Computed values

Within r2SCAN meta-GGA, InScN2 (R3m) is found to have an atomic volume of 15.1 Å³ per atom.
trigonal Pb3Si5C4Ge4 (P3m1) (external pressure of 5 GPa) was studied in GGA-PBEsol, where its near-Fermi-level density of states (DOS, window half-width ≈ 0.4 eV) equals 0.194 states/eV per atom.
tetragonal BST 50/50 (P4mm) was studied in PBE+U, where its average electron effective mass equals 0.71 m₀.
Sc3GaN4 (Cmmm) was studied in r²SCAN0, where its computed minimum direct band gap equals 2.586 eV.